Computed values

[LDA] Cu2InScO4 (space group P-3m1), (11-20) surface, 6.5 Å film: electron affinity = 4.2 eV
[PBE+D3] orthorhombic MgSiN2 (space group Pna21), (100) surface, 7.9 Å film: electron affinity = 2.4 eV
[HSE06] Ti2SeS3, sheet: electron affinity = 5.6 eV
[GGA-PBE] t-zirconium dioxide, (100) surface, 5.3 Å thick layer: electron affinity = 2.0 eV [experiment: ZrO2 (phase not stated): electron affinity = 2.5 eV]
[HSE06@PBE] tetragonal GeSi₅ (space group I4̄m2), (100) surface, 7.8-Å-thick slab passivated with hydrogen: electron affinity = 3.2 eV
[RPBE] trigonal ordered Mg₀.₂₅Zn₀.₇₅S (space group P3m1), (112̄0) surface, 3.8 Å thick layer: electron affinity = 2.6 eV
[r2SCAN+D4] hexagonal ordered In₀.₅Ga₀.₅S (space group P6₃mc), two-dimensional structure, 3-layer slab (remark: doubtful): electron affinity = 5.2 eV
[WC] tetragonal Cu₄TiS₄ (space group I4̄2m), (001) surface, 15.7 Å thick layer: electron affinity = 4.8 eV
[GGA-PBEsol] In2AlPAs2 (space group Imm2), (010) surface, 12.5 Å film: electron affinity = 4.0 eV
[GGA-PBEsol] tellurium, (0001) slab, roughly 12 angstroms thick: electron affinity = 5.1 eV
[PBE+U] monoclinic ScCu₃In₂O₆ (space group C2/m), (010) surface, 14.8 Å thick layer: electron affinity = 3.6 eV
[SCAN] beta-TaNO, (001) surface, 5.1 Å thick layer: electron affinity = 4.9 eV
[GGA-PBEsol] In4AlSb5 (space group Imm2), (100) surface, 9.1 Å film: electron affinity = 3.9 eV
[GGA-PBE] wurtzite tin carbide, (112̄0) surface, 7.1-Å-thick slab passivated with hydrogen: electron affinity = 2.2 eV
[GGA-PBEsol] monoclinic InAl₂AsBi₂ (space group Cm), (010) surface, 4.5 Å thick layer: electron affinity = 3.4 eV
[r²SCAN] orthorhombic ordered GaP₀.₈As₀.₂ (space group Imm2), (100) surface, 3.9 Å thick layer: electron affinity = 3.6 eV
[GGA-PBE] monoclinic Cd₂ZnSSe₂ (space group Cm), (010) surface, 8.4 Å thick layer: electron affinity = 4.2 eV
[GGA-PBEsol] silica, (101̄0) slab, roughly 7 angstroms thick: electron affinity = 5.3 eV
[rev-vdW-DF2] trigonal GeBrI (space group P3m1), two-dimensional structure, 3-layer slab (remark: doubtful): electron affinity = 3.9 eV
[HSE06@PBE] rhombohedral BaSrPI (space group R3m), (112̄0) surface, 6.9 Å thick layer: electron affinity = 2.0 eV
[PBE+D3(BJ)] pyrite-type zinc diselenide (space group Pa3̄), (110) surface, 6.6 Å thick layer: electron affinity = 4.3 eV
[PBEsol+D3] CaCdF4 (space group C2/m), (100) surface, 6.2 Å film: electron affinity = 3.3 eV
[PBE+D3(BJ)] rock-salt SrS (space group Fm-3m), (001) surface, 17.9 Å film: electron affinity = 1.7 eV
[PBE+D3(BJ)] Al3Sb2As (space group P3m1), (11-20) surface, 8.6 Å film: electron affinity = 4.1 eV